Calculated properties

| formula | system | functional | remark | polar soft-mode frequency ω_SM along a [cm-1] | polar soft-mode frequency ω_SM along b [cm-1] | soft-mode frequency (E ∥ c) [cm-1] | fractional soft-mode contribution to ε_ion along a | fraction of the b-axis ionic permittivity due to the soft mode | relative contribution of the soft mode to the lattice dielectric constant along c |
|---|---|---|---|---|---|---|---|---|---|
| perovskite-type BaTiO3/BaZrO3 superlattice with (110) interfaces | 2 and 2 cation planes in turn, stress-free, space group Pma2, pseudocubic axes a ≤ b | r2SCAN+rVV10 | this method missed its lab check; the cell is polar, so this may be a frozen ferroelectric's response | 104 | 104 | 138 | 0.11 | 0.11 | 0.31 |